Calculated properties

Compound, Space group, Functional, Result
YPtP, "P-6m2, no. 187", PET-OMat-S (machine-learned potential), Hill shear modulus 47.94 GPa; isotropic Young's modulus in the Voigt–Reuss–Hill (VRH) scheme 127.4 GPa; single-crystal elastic constant C11 225.4 GPa; single-crystal elastic constant C12 141.4 GPa; single-crystal elastic constant C13 81.01 GPa; single-crystal elastic constant C33 134.3 GPa
LiTmS2, R-3m, LDA+U, Fermi velocity averaged over the Fermi surface 1.256 10⁵ m/s